We ran r2SCAN on Sc5CS5 (space group C2/m, No. 12) and found that its absorption of a small sphere in water (400 to 700 nm) is 7.3 μm²/μm³ and its absorption of a small sphere in water (700 to 1350 nm) is 8.3 μm²/μm³.

When HfTa3Ga2 intermetallic (space group Fmm2, No. 42) is calculated with r2SCAN, the absorption of a small sphere in water (400 to 700 nm) is 13 μm²/μm³ and the absorption of a small sphere in water (700 to 1350 nm) is 4.6 μm²/μm³.

When the bismuth gallium oxide BiGaO4 (space group Cmmm, No. 65) is calculated with r2SCAN, the absorption of a small sphere in water (400 to 700 nm) is 6.0 μm²/μm³ and the absorption of a small sphere in water (700 to 1350 nm) is 2.3 μm²/μm³.

We ran r2SCAN+rVV10 on the indium bismuth telluride In2BiTe (space group Cmcm, No. 63) and found that its absorption of a small sphere in water (400 to 700 nm) is 13 μm²/μm³ and its absorption of a small sphere in water (700 to 1350 nm) is 4.8 μm²/μm³.

We ran r2SCAN+rVV10 on the cesium europium sulfide CsEuS2 (space group R-3m, No. 166) and found that its absorption of a small sphere in water (400 to 700 nm) is 5.5 μm²/μm³ and its absorption of a small sphere in water (700 to 1350 nm) is 5.2 μm²/μm³.

When Ba2AuGa3Sn4 intermetallic (space group P-4m2, No. 115) is calculated with r2SCAN, the absorption of a small sphere in water (400 to 700 nm) is 13 μm²/μm³ and the absorption of a small sphere in water (700 to 1350 nm) is 4.6 μm²/μm³.

When the manganese iron antimonide MnFeSb (space group F-43m, No. 216) is calculated with r2SCAN, the absorption of a small sphere in water (400 to 700 nm) is 15 μm²/μm³ and the absorption of a small sphere in water (700 to 1350 nm) is 7.3 μm²/μm³.

We ran r2SCAN+rVV10 on La3Ge3Cl2 (space group C2/m, No. 12) and found that its absorption of a small sphere in water (400 to 700 nm) is 11 μm²/μm³ and its absorption of a small sphere in water (700 to 1350 nm) is 6.7 μm²/μm³.

When Y2PdPt intermetallic (space group P21/m, No. 11) is calculated with r2SCAN, the absorption of a small sphere in water (400 to 700 nm) is 19 μm²/μm³ and the absorption of a small sphere in water (700 to 1350 nm) is 6.9 μm²/μm³.

We ran r2SCAN on the yttrium indium nitride Y2InN (space group R-3m, No. 166) and found that its absorption of a small sphere in water (400 to 700 nm) is 22 μm²/μm³ and its absorption of a small sphere in water (700 to 1350 nm) is 7.3 μm²/μm³.

We ran r2SCAN on Ni5ZnSe (space group P4/mmm) and found that its absorption of a small sphere in water (400 to 700 nm) is 19 μm²/μm³ and its absorption of a small sphere in water (700 to 1350 nm) is 3.0 μm²/μm³.

We ran r2SCAN on the strontium platinum aluminum silicide SrPt2AlSi (space group P4/nmm, No. 129) and found that its absorption of a small sphere in water (400 to 700 nm) is 33 μm²/μm³ and its absorption of a small sphere in water (700 to 1350 nm) is 5.2 μm²/μm³.

We ran r2SCAN on Mg7Ga intermetallic (space group I4/mmm, No. 139) and found that its absorption of a small sphere in water (400 to 700 nm) is 5.7 μm²/μm³ and its absorption of a small sphere in water (700 to 1350 nm) is 1.2 μm²/μm³.

We ran r2SCAN on FeRh4Zn2Ga intermetallic (space group P4/mmm, No. 123) and found that its absorption of a small sphere in water (400 to 700 nm) is 13 μm²/μm³ and its absorption of a small sphere in water (700 to 1350 nm) is 5.2 μm²/μm³.

We ran r2SCAN+rVV10 on BaCuTe2Se4 (space group I-42m, No. 121) and found that its absorption of a small sphere in water (400 to 700 nm) is 19 μm²/μm³ and its absorption of a small sphere in water (700 to 1350 nm) is 7.0 μm²/μm³.

We ran r2SCAN+rVV10 on the silver tin selenide AgSn3Se4 (space group I4/mmm, No. 139) and found that its absorption of a small sphere in water (400 to 700 nm) is 10 μm²/μm³ and its absorption of a small sphere in water (700 to 1350 nm) is 5.0 μm²/μm³.

We ran r2SCAN on LaMg2AuIn (space group I4mm) and found that its absorption of a small sphere in water (400 to 700 nm) is 25 μm²/μm³ and its absorption of a small sphere in water (700 to 1350 nm) is 5.7 μm²/μm³.

When Ba3Au4Bi2 intermetallic (space group C2/m, No. 12) is calculated with r2SCAN+rVV10, the absorption of a small sphere in water (400 to 700 nm) is 20 μm²/μm³ and the absorption of a small sphere in water (700 to 1350 nm) is 5.6 μm²/μm³.

When the titanium silicide Ti3Si (space group Pmmn, No. 59) is calculated with r2SCAN, the absorption of a small sphere in water (400 to 700 nm) is 13 μm²/μm³ and the absorption of a small sphere in water (700 to 1350 nm) is 4.5 μm²/μm³.

We ran r2SCAN on Ni6GaTe2 (space group I4mm) and found that its absorption of a small sphere in water (400 to 700 nm) is 24 μm²/μm³ and its absorption of a small sphere in water (700 to 1350 nm) is 4.2 μm²/μm³.

We ran r2SCAN+rVV10 on FrZnBi intermetallic (space group P-6m2, No. 187) and found that its absorption of a small sphere in water (400 to 700 nm) is 11 μm²/μm³ and its absorption of a small sphere in water (700 to 1350 nm) is 2.4 μm²/μm³.

We ran r2SCAN on CaAg8Ga4 intermetallic (space group I4/mmm, No. 139) and found that its absorption of a small sphere in water (400 to 700 nm) is 15 μm²/μm³ and its absorption of a small sphere in water (700 to 1350 nm) is 3.5 μm²/μm³.

We ran r2SCAN on Y5Ru4Pd intermetallic (space group P4/mmm, No. 123) and found that its absorption of a small sphere in water (400 to 700 nm) is 20 μm²/μm³ and its absorption of a small sphere in water (700 to 1350 nm) is 6.7 μm²/μm³.

When the lanthanum bismuth oxide La3BiO (space group Pm-3m, No. 221) is calculated with r2SCAN+rVV10, the absorption of a small sphere in water (400 to 700 nm) is 23 μm²/μm³ and the absorption of a small sphere in water (700 to 1350 nm) is 8.4 μm²/μm³.